At the DFT-PBEsol level, Ge₂Si₅C (Pmm2) shows a cell volume per atom of 18 Å3/atom.
According to MACE-MPA-0 (machine-learned potential), Ti₅Ru₃ (P4/mmm) has a C44 of 64.85 GPa, a Poisson's ratio (Hill) of 0.308, a vL (polycrystal) of 6.317 km/s, a transverse sound velocity vt of the polycrystalline aggregate of 3.325 km/s and a θD from the mean sound velocity of 449.2 K.
At the PET-OMat-S (machine-learned potential) level, TaNb₂P₅ (Cmc2₁) shows a bulk elastic modulus of 61 GPa.
According to DFT-PBEsol, Rb2SrOsO6 (Fm-3m) has an electron band mass of 0.79 m₀.
According to HISS, Cd2SnPbPSb3 (P1) has a formation energy referenced to the C2 phases of Cd₂Sn₂PSb₃ and Cd₂Pb₂PSb₃ of 0.340 meV/atom.
According to DFT-r2SCAN, SrIrGe₃ (I4mm) has a theoretical density of 8.162 g/cm^3, an average distance from each atom to its closest neighbor of 2.608 Å, an a-axis lattice constant of 4.478 Å, a c-axis length of 10.10 Å and a mean Ir-site bond distance (CN = 5) of 2.459 Å.
At the HSEsol level, CoV (Pm-3m) (remark: without LO-TO splitting) shows a maximum zone-center phonon frequency (no LO-TO splitting) of 263 cm-1.
According to DFT-PBEsol, Hg₂Zn₃S₅ (R3m) has a ΔHf of -0.5 eV per atom.
According to DFT (LDA), NiIn₂ (I4/mcm) (remark: doubtful) has a near-Fermi-level density of states (DOS, window half-width ≈ 0.2 eV) of 0.434 states/eV per atom.
At the SevenNet-l3i5 (machine-learned potential) level, BaNiAs₂ (Cmcm) shows a lowest Γ-point phonon frequency excluding acoustic modes (imaginary reported as negative) of 43.50 cm-1.
At the DFT (LDA) level, Mn₃Zn₂Al (Cmmm) shows a near-Fermi-level density of states (DOS, window half-width ≈ 0.2 eV) of 0.704 states/eV per atom, a spin polarisation in the vicinity of the Fermi level of -33.94 % and a maximum local spin moment of 2.685 μB.
According to DFT-r2SCAN, NaFeO₆Cl (P312) has a reciprocal of the direction-averaged inverse hole effective mass of 1.787 m₀ and a maximum local spin moment of 1.678 μB.